Calculated properties

A (100) surface slab of CaNi2Ga2 (thickness of about 8 Å, with substitution of the outermost Ca by Li) was studied in PBEsol, where its average nearest-neighbor distance equals 2.402 angstrom, its height difference Δz between the highest and lowest atoms equals 6.243 angstrom and its nearest-neighbor distance between a substituted site and the rest of the film equals 2.762 angstrom.
A (001) slab of B20 iron monosilicide (film 6.6 angstroms in thickness) was studied in r2SCAN, where its average nearest-neighbor distance equals 2.305 angstrom, its height difference between the highest and lowest nuclei in the film equals 5.412 angstrom and its shortest interatomic distance equals 2.269 angstrom.
Within PBEsol, a (10-10) slab of rhombohedral RbAgF2 in R-3m (film 7.1 angstroms in thickness) is found to have an average nearest-neighbor distance of 2.201 angstrom, a height difference between the highest and lowest nuclei in the film of 6.138 angstrom and a shortest interatomic distance of 2.004 angstrom.
Within PBEsol, a (101) slab of tetragonal BaCaGa in P4/nmm (film 17.2 angstroms in thickness) is found to have an average nearest-neighbor distance of 3.174 angstrom, a height difference between the highest and lowest nuclei in the film of 15.64 angstrom and a shortest interatomic distance of 3.017 angstrom.
Within PBEsol, a (110) slab of tetragonal Co2Pt3 in I4/mmm (film 5.7 angstroms in thickness) is found to have an average nearest-neighbor distance of 2.558 angstrom, a height difference between the highest and lowest nuclei in the film of 3.782 angstrom and a shortest interatomic distance of 2.512 angstrom.
A (010) slab of orthorhombic Ag2AsSe3 in Imm2 (film 6.0 angstroms in thickness) was studied in r2SCAN, where its average nearest-neighbor distance equals 2.469 angstrom, its height difference between the highest and lowest nuclei in the film equals 3.997 angstrom and its shortest interatomic distance equals 2.354 angstrom.
Within r2SCAN, a (100) slab of tetragonal Pd6ZnSi in I4/mmm (film 6.1 angstroms in thickness) is found to have an average nearest-neighbor distance of 2.539 angstrom, a height difference between the highest and lowest nuclei in the film of 4.750 angstrom and a shortest interatomic distance of 2.387 angstrom.
A (100) slab of tetragonal PtAu3 in I4/mmm (film 6.2 angstroms in thickness) was studied in r2SCAN, where its average nearest-neighbor distance equals 2.803 angstrom, its height difference between the highest and lowest nuclei in the film equals 4.436 angstrom and its shortest interatomic distance equals 2.744 angstrom.
The (311) surface of CrIr3 in Pm-3m (6.8 Å film) was studied in r2SCAN, where its average nearest-neighbor distance equals 2.586 angstrom, its height difference between the highest and lowest nuclei in the film equals 5.505 angstrom and its shortest interatomic distance equals 2.555 angstrom.
A (110) slab of tetragonal MgYPd2 in P4/mmm (film 9.5 angstroms in thickness) was studied in r2SCAN, where its average nearest-neighbor distance equals 2.764 angstrom, its height difference between the highest and lowest nuclei in the film equals 7.512 angstrom and its shortest interatomic distance equals 2.701 angstrom.
Within HSE06, the (001) surface of Hf3N4 in C2/m (5.4 Å film) is found to have an average nearest-neighbor distance of 2.060 angstrom, a height difference between the highest and lowest nuclei in the film of 3.603 angstrom and a shortest interatomic distance of 2.014 angstrom.
Within PBEsol, a (001) surface slab of NbNi3 (thickness of about 14 Å, with substitution of the outermost Nb by Ta) is found to have an average nearest-neighbor distance of 2.476 angstrom, a height difference Δz between the highest and lowest atoms of 11.74 angstrom and a nearest-neighbor distance between a substituted site and the rest of the film of 2.470 angstrom.